When Cd2OTe in #156 (at 1 GPa) is calculated with PBEsol+D3(BJ), the density of states within about 0.2 eV of the Fermi level is 0.256 states/eV per atom.

When scheelite-type AgTcO4 in I41/a (+3% uniaxial strain along [001], other dimensions held) is calculated with PBE, the energy relative to the unstrained cell is 1.769 meV/atom and the uniaxial stress, positive in tension is 1.205 GPa.

When TiCrAlC in #164 (biaxially strained by +1% in the (0001) plane) is calculated with PBE, the lattice constant a is 2.992 Å, the lattice constant c is 13.04 Å, the density is 4.559 g/cm³, the mean distance to the nearest neighbour is 2.201 Å, the shortest distance from Cr to its first shell of neighbours is 2.000 Å and the longest distance from Cr to its first shell of neighbours is 2.000 Å.

When BaPbZr2O6 in #25 is calculated with TPSS, the calculated band gap is 3.42 eV.

When Ga4AlPAs4 in #160 is calculated with GFN1-xTB (tight binding), the volume is 23.2 Å³/atom.

We ran SCAN on CuAl3 in #139 and found that its density of states within about 0.2 eV of the Fermi level is 0.336 states/eV per atom and its mean Fermi velocity is 13.06 10⁵ m/s.

We ran PBE on Ga2Al2N3P in Cm (+3.6% uniaxial strain along [010]) and found that its lattice constant a is 12.23 Å, its lattice constant b is 3.477 Å, its lattice constant c is 5.732 Å, its density is 4.050 g/cm³, its mean distance to the nearest neighbour is 1.996 Å and its shortest distance from Ga to its first shell of neighbours is 2.011 Å.

We ran PBEsol on AlBN2 in P-4m2 and found that its volume is 8.1 Å³/atom.

We ran PBEsol on Ir2Co3Ni in #12 and found that its shortest distance from Ir to its first shell of neighbours is 2.492 Å and its longest distance from Ir to its first shell of neighbours is 2.634 Å.

When Zr4Ti2NbMoSi8 in #8 is calculated with PBE, the density of states within about 0.4 eV of the Fermi level is 0.487 states/eV per atom.

We ran PBE on wurtzite ZnSe (+2.4% (10-10) biaxial strain, out-of-plane dimension fixed) and found that its lowest optical phonon at the zone centre (negative if imaginary) is 54.01 cm⁻¹.

We ran PBE+D4 on La2SSe2 in #187 (-1.5% (10-10) biaxial strain, out-of-plane dimension fixed) and found that its calculated band gap is 1.00 eV.

When TiTaNbCo9 in #99 (biaxially strained by +2.4% in the (001) plane) is calculated with PBEsol, the lattice constant a is 3.653 Å, the lattice constant c is 10.42 Å, the density is 10.17 g/cm³, the mean distance to the nearest neighbour is 2.510 Å, the shortest distance from Nb to its first shell of neighbours is 2.525 Å and the longest distance from Nb to its first shell of neighbours is 2.583 Å.

We ran WC on FeB in #62 (-1.2% [010] uniaxial strain) and found that its net moment is 0.56 μB/atom. In the lab, unstrained FeB (Pnma) shows a saturation moment per atom of 0.56 μB (extrapolated to 0 K).

We ran PBE+D3(BJ) on CuGaSeTe in #156 and found that its energy of formation is -0.05 eV/atom.

When Sr3CdIrO6 in #167 is calculated with LDA (remark: doubtful), the density of states within about 0.4 eV of the Fermi level is 0.365 states/eV per atom and the spin polarisation near the Fermi level is -26.29 %.